Computed values

LC-ωPBE-D3(BJ)/SMD//B3LYP-D4 run on H3O⁺-mediated Ga–O bond hydrolysis in Ga(OH)F(H2O)–OGa(OH)2(H2O) (Ga2O3 cluster model) in aqueous solution, reactants plus 3 explicit H2O, etchant conc. 1 M, hydrolysis route (remark: this method missed its lab check; includes the metal's uptake of water; the metal may hold too few waters; forms with a further bridge, which can be much lower, were left out) finished: free energy of the pre-reaction complex with respect to the isolated reactants at 25 °C = -26.1 kJ mol⁻¹, ΔG(separated reactants → TS) at 25 °C for Ga–O rupture = 25.4 kJ mol⁻¹, relative free energy of the product complex (PC) at 25 °C, with the sum of the isolated reactants set to zero = -16.5 kJ mol⁻¹
ωB97M-V/C-PCM//B3LYP-D4 run on the aqueous cleavage of the Sn-O bond of Sn(OH)3-OSn(OH)3 (a cluster model of SnO2) by H3PO4, 3 further explicit waters, etchant at 1 mol/L, a path on which the metal first binds the new group (remark: this method missed its lab check; includes the metal's uptake of water; the metal may hold too few waters; forms with a further bridge, which can be much lower, were left out) finished: free energy of the pre-reaction complex with respect to the isolated reactants at 25 °C = -76.9 kJ mol⁻¹, Gibbs energy with respect to the infinitely separated reactants of the intermediate with the bond intact and a new group other than water coordinated to the metal at 25 °C = -127.0 kJ mol⁻¹, free energy of the second transition state (Sn–O bond breaking) relative to the isolated reactants at 25 °C = -65.8 kJ mol⁻¹, relative free energy of the product complex (PC) at 25 °C, with the sum of the isolated reactants set to zero = -109.0 kJ mol⁻¹
ωB97M-V/SMD//B3LYP-D4 run on Ge-O bond breaking by H3PO4(aq) in GeO2 modeled as a Ge(OH)3-OGe(OH)3 cluster, 1 explicit waters beyond the reactants, c(etchant) = 1 mol/L, associative (remark: this method missed its lab check) finished: free energy of the pre-reaction complex with respect to the isolated reactants at 25 °C = -7.6 kJ mol⁻¹, ΔG‡(TS1) vs. separated reactants (Ge–O formation + H transfer, 25 °C) = 16.7 kJ mol⁻¹, relative Gibbs energy of intermediate 1 (adduct, 25 °C, separated reactants = 0) = 14.2 kJ mol⁻¹, Gibbs free energy of the second intermediate (adduct) relative to the separated reactants at 25 °C = 8.8 kJ mol⁻¹, free energy at 25 °C of the third activated complex (2 hydrogen transfers) with the separated reactants taken as zero = 32.6 kJ mol⁻¹, relative free energy ΔG of the adduct INT3 at 25 °C with the separated reactants as reference = 22.4 kJ mol⁻¹
PBE0-D3(BJ)/SMD//B3LYP-D4 run on aqueous oxidation of the Ge-Ge bond of GeH-Ge at a corner of a ten-atom cage cut from germanium and capped with H, as on a (111) face (a cluster model of germanium) by H2O2, concerted oxidation with 3 additional explicit waters, etchant concentration 1 mol L⁻¹ (remark: this method missed its lab check) finished: free energy of the pre-reaction complex with respect to the isolated reactants at 25 °C = 23.7 kJ mol⁻¹, Gibbs energy barrier ΔG‡ from separated reactants, Ge-Ge and O-O rupture with 2 Ge-O bonds formed and 4 H transfers, 25 °C = 149.3 kJ mol⁻¹, relative free energy of the product complex (PC) at 25 °C, with the sum of the isolated reactants set to zero = -301.2 kJ mol⁻¹